compound	symmetry	system	theory	result
Hf4ZrS9Te	P3m1	-1.5% [11-20] uniaxial strain	optB88-vdW	density of electronic states g(E) within roughly 0.4 eV on either side of the Fermi level 0.173 states/eV per atom; strain energy per atom 2.107 meV atom⁻¹; uniaxial stress σ (positive in tension) -1.990 GPa
ZrCu2Sn	Fm-3m	-	vdW-DF-C09	E_f -0.18 eV per atom
Mg3ZnO4	Pm-3m	-1.5% [111] uniaxial strain	DFT (r2SCAN)	strain energy per atom 2.287 meV atom⁻¹; uniaxial stress σ (positive in tension) -4.974 GPa
Fr2Rb6Te3Se	Fmm2	-	DFT (r2SCAN)	mean interatomic distance between selenium and its 8 nearest neighbouring atoms 3.619 Å